DFT results

With r2SCAN+rVV10, we obtain for triclinic NiPS₄ (space group P1̄) a shear modulus G of 9.6 GPa, a Young modulus of 24.2 GPa, a Poisson's ratio (μ) of 0.26, a ρ of 2.50 g/cm^3, a bulk modulus (K) of 9.9 GPa and a universal anisotropy factor A_U of 8.3.

With r2SCAN, we obtain for orthorhombic ScRu₂Al₁₀ (space group Cmcm) a ⟨V_Bader⟩(Sc) of 12.4 Å³, a ⟨V_Bader⟩(Ru) of 39.1 Å³ and a ⟨V_Bader⟩(Al) of 11.4 Å³.